{"compound": "InPbGaF6", "space_group": "P312", "method": "SOGGA11-X", "theoretical lowest direct bandgap [eV]": 5.745, "median optical excitation energy [eV]": 10.00}
{"compound": "Cs2I3Br", "space_group": "C2/m", "method": "HSE", "theoretical lowest direct bandgap [eV]": 2.065}
{"compound": "AlPb2TaO6", "space_group": "I4/m", "system": "on the lattice of ScPb2TaO6", "method": "GGA-PBEsol", "theoretical lowest direct bandgap [eV]": 2.561}
{"compound": "Li2CuTaS4", "space_group": "Pc", "method": "HSE", "theoretical lowest direct bandgap [eV]": 2.759}
{"compound": "C18H14O2Se2", "space_group": "P-1", "system": "-1.5% (010) biaxial strain", "method": "SCAN+rVV10", "theoretical lowest direct bandgap [eV]": 1.077}
{"compound": "SiS", "space_group": "Imma", "method": "LC-ωPBE", "theoretical lowest direct bandgap [eV]": 5.578}
{"compound": "MnAlB", "space_group": "C2/m", "system": "+2.4% (001) biaxial strain", "method": "r²SCAN", "remark": "doubtful: the gap is so narrow that the bands may be crossed or inverted", "theoretical lowest direct bandgap [eV]": 0.450}
{"compound": "AlBN2", "space_group": "P3m1", "method": "PBE0", "theoretical lowest direct bandgap [eV]": 7.350}
{"compound": "CdHgSSe", "space_group": "P3m1", "system": "(0001) in-plane biaxial strain of -2.4%, no out-of-plane cell relaxation", "method": "HSE", "theoretical lowest direct bandgap [eV]": 0.805}
{"compound": "PbBi2S4", "space_group": "R-3m", "system": "-3% (0001) biaxial strain", "method": "AK13", "theoretical lowest direct bandgap [eV]": 1.939}
{"compound": "PbLaAlS4", "space_group": "P21/m", "method": "TM", "theoretical lowest direct bandgap [eV]": 2.369}
{"compound": "As2Se3", "system": "2D sheet, in-plane ε_xx = ε_yy = +2.4%", "method": "GGA-PBEsol", "theoretical lowest direct bandgap [eV]": 0.731}
{"compound": "Cd2Zn5S4Se3", "space_group": "R3m", "method": "HSE", "theoretical lowest direct bandgap [eV]": 1.842}
{"compound": "C5H13N3O3", "space_group": "P-1", "system": "(001) in-plane biaxial strain of +2%, no out-of-plane cell relaxation", "method": "r2SCAN0", "theoretical lowest direct bandgap [eV]": 6.806}
{"compound": "Na2PdO3", "space_group": "C2/m", "method": "QSGW", "theoretical lowest direct bandgap [eV]": 3.791}
{"compound": "Ba3GeBr2", "space_group": "Immm", "method": "TASK", "theoretical lowest direct bandgap [eV]": 0.765}